Computed values

HSE06 run on strontium pyroborate (Sr2B2O5) in #14 finished: calculated lowest direct bandgap = 6.09 eV
r2SCAN run on Cs2Te2 in #55 finished: density ρ = 4.71 g/cm^3, signed distance to the hull of all other phases (positive above) = -33 meV/atom, atomization energy per atom = 2.56 eV atom⁻¹
r2SCAN run on Nb12MnBi3O36 in #1 finished: cell volume per atom = 12.9 Å^3/atom
r²SCAN+rVV10 run on ScBiS2 in #15 finished: elongation of the Wulff polyhedron = 1.04, flatness of the crystal's equilibrium form = 1.017, dominant facet family's share of the equilibrium crystal shape (ECS) area = 28 %, surface energy weighted by Wulff facet area fractions = 0.58 J/m^2, formation energy of a 5 nm nanoparticle = -1.320 eV atom⁻¹, ECS sphericity = 0.90
r2SCAN run on monoclinic yttrium oxide in #12 finished: shear modulus of elasticity = 69 GPa, elastic modulus = 181 GPa; vs observed: Y2O3 (cubic, Ia-3): shear modulus 66.3 GPa, Young's modulus 173 GPa
r2SCAN run on Al5Mn(11-21) in #189 finished: surface energy = 1.14 J/m^2
RPBE run on Gd7Ni2Te2 in Imm2, (011) surface finished: adsorption energy of atomic hydrogen at the GGA-RPBE level = -0.83 eV
r2SCAN run on Ga3Pt2Ba in #63 finished: bulk elastic modulus = 102 GPa